DFT results

When dihafnium silicide (Hf2Si) [P-62m, #189] is calculated with BEEF-vdW, the N(E) within ~0.2 eV of E_F is 0.432 states/eV per atom, the Hill-averaged shear modulus G_H is 87.30 GPa, the isotropic Young's modulus in the Voigt–Reuss–Hill (VRH) scheme is 217.7 GPa, the total energy with respect to the I4/mcm structure is 77.21 meV atom⁻¹, the Hill-averaged Poisson ratio is 0.247 and the longitudinal sound speed in the polycrystalline material is 4.812 km s⁻¹. When double perovskite LiLa2TaO6 (shear strain of +1.2% between the [100] and [010] directions) is calculated with DFT-PBEsol, the calculated E_g^dir is 3.977 eV. We ran DFT-PBEsol on LiNbS2 [P-6m2, #187] and found that its elastic stiffness constant C13 is 35.63 GPa, its elastic stiffness constant C33 is 170.4 GPa, its elastic stiffness constant C44 is 4.78 GPa and its Hill-averaged Poisson ratio is 0.354. When CuNi2IO6 [R3, #146] is calculated with DFT-HSE06, the largest atomic spin magnetic moment is 1.750 μB. We ran DFT-PBEsol on SnHg3S4 [I-42m, #121] and found that its crystal density is 6.481 g cm⁻³ and its ⟨d_NN⟩ is 2.582 angstrom. When AgNi8In3 [R3m] (at 10 GPa) is calculated with DFT-r2SCAN, the N(E) within ~0.4 eV of E_F is 0.960 states/eV per atom. We ran DFT-HSE06 on UBi2O6 [P-3m1, #164] (biaxially strained by +3% in the (0001) plane) and found that its electron band mass is 3.72 mₑ. We ran PBEsol+SOC on ReNiSn [F-43m, #216] and found that its magnetic moment is 0.63 Bohr magnetons per atom. When Zr2Nb2Cr6CoNi [P2/m, #10] is calculated with DFT-r2SCAN, the N(E) within ~0.4 eV of E_F is 1.200 states/eV per atom. When Cs3AsF6 [Fm-3m, #225] is calculated with DFT-HSE06, the calculated bandgap is 5.44 eV. We ran DD-r2SCANH on cubic KCdF3 [Pm-3m] (on the lattice of RbCdF3) and found that its calculated bandgap is 8.10 eV. When CoGaGe [P4/nmm, #129] (biaxially strained by -1.2% in the (001) plane) is calculated with rMS-RPBEl, the magnetic moment is 0.17 Bohr magnetons per atom. When BiS2 [C2/m] (at 1 GPa) is calculated with DFT-PBEsol, the cell volume per atom is 22.6 Å3/atom. When Ba2ZnAl [Imm2] (-1.5% biaxial strain in the (100) plane) is calculated with N12 (remark: doubtful: the k-mesh, or the interpolation on it, may be too coarse), the N(E) within ~0.2 eV of E_F is 0.730 states/eV per atom, the average electron speed at the Fermi level is 3.687 10⁵ m/s and the energy relative to the unstrained structure is 3.141 meV atom⁻¹. We ran MACE-MPA-0 (machine-learned potential) on NbHf2SiC4 [P3m1, #156] and found that its bulk modulus B is 140 GPa. When Mg2Be2ZnTe5 [R3m] (at 2 GPa) is calculated with DFT-r2SCAN, the a is 3.947 angstrom, the c lattice constant is 49.48 angstrom, the crystal density is 5.746 g cm⁻³, the ⟨d_NN⟩ is 2.765 angstrom, the shortest bond length from Mg to its first coordination sphere is 2.885 angstrom and the distance from Mg to its farthest first-shell neighbor is 2.933 angstrom.